compound	system	theory	remark	binding energy against the free atom (positive if bound) [eV]
a single Fe adatom on Ir(111)	unreacted with the surface	RPBE	the same calculation in r2SCAN+rVV10 missed its lab check	3.78
a single W adatom on α-cristobalite SiO2(101) with 2.4 OSiMe3 and 2.4 OH per nm²	unreacted with the surface	HSE06+D3(BJ)//r²SCAN+rVV10	the same calculation in r2SCAN+rVV10 missed its lab check; may include a change of the surface itself; an atom lies within the surface; rests on an intact structure that is metastable against reacting with the surface	0.68